Computed values

Crystal	Space group	System	Functional	Remark	Result
pristine Ta(110)	-	surface Ta atom (bonded to 10 Ta, and to C and Ru of the adsorbate; level with the adsorbate-free surface's top heavy atom; one of 3 alike) beside the adsorbed product of the step Ru(dmbd)(CO)3 → Ru(dmbd)(CO)2* + CO* (dmbd = 2,3-dimethylbutadiene), coverage 0.81 × 10¹⁴ cm⁻²	r2SCAN on r2SCAN+rVV10 geometries	the product may have lower forms	net Bader charge of the tantalum atom in the ground state 0.39 e; Bader charge of Ta with the core hole (hole charge included) -0.38 e; initial-state Ta 4f7/2 CLS range over like atoms (max − min) 0.31 eV
an extra Ta atom in amorphous ZrB2	-	relaxed from the largest voids, mean over sites	DFT (r2SCAN)	a learned potential made the glass	electrons lost by Ta at the lowest-barrier hop's transition state (Bader analysis) 0.66 e; V_Bader(Ta) at the lowest-barrier saddle point 16.1 Å3; magnetic moment of Ta at the saddle point of the lowest-barrier hop 0 Bohr magnetons; dNN(Ta) at the saddle point of the lowest-barrier hop 2.19 angstrom
ordered Hf₀.₅Zr₀.₅O₂	Pc	Ta_Hf–Va_O complex, polar orthorhombic phase, Hf and Zr in alternate (001) planes, charge +1, on the O site with 2 Hf at 2.13 to 2.25 Å and 2 Zr at 2.13 to 2.26 Å, atom: Ta with 6 O at 1.93 to 2.19 Å, part of the defect	DFT (r2SCAN)	-	net Bader charge on Ta in the ground state 2.22 e